{"compound": "β-Si3N4(0001) functionalized with NH2 at 6.0/nm² and NH at 6.0/nm²", "system": "band of the antisymmetric N-H stretch of weakly hydrogen-bonded NH2 bonded to Si (5 modes per cell) at the reacting site before the step Ru(dmbd)(CO)3 → Ru(dmbd)(CO)2* + CO (dmbd = 2,3-dimethylbutadiene), 1.5 nm² supercell", "method": "rev-vdW-DF2", "mean length of the stretching bonds [Å]": 1.021}
{"compound": "reaction 0.6071 Mo5Si3(s) + SiH3N(CH3)2(g) → 1.036 MoSi2(s) + 1/4 Si3N4(s) + 2 MoC(s) + 9/2 H2(g)", "method": "RPBE//rev-vdW-DF2", "remark": "not checked against measurements", "electronic reaction energy [eV]": -0.29, "reaction free energy with each gas at 1 bar (200 °C) [eV]": -2.55, "reaction free energy with each gas at 1 bar (300 °C) [eV]": -2.87, "reaction free energy with each gas at 1 bar (400 °C) [eV]": -3.20}